First-principles data

a-SiO2 surface at a coverage of 4.1 OH/nm², band of the C-C stretch of CH3 bonded to C (mixed with the N-C stretch of CH2 bonded to C and N; the lower in wavenumber of 2 such; one mode per cell) at the reacting site before the step O-H* + (O)2Hf(NEtMe)2* → (O)3Hf(NEtMe)* + HNEtMe (earlier: Hf(NEtMe)4 binds at O-H and loses NEtMe as HNEtMe, then the grafted group loses NEtMe as HNEtMe to another O-H), cell area 1.5 nm² by rev-vdW-DF2 (remark: such values missed their lab check in r2SCAN+rVV10; one small patch, and a learned potential made the glass) → harmonic normal-mode frequency 874 cm^-1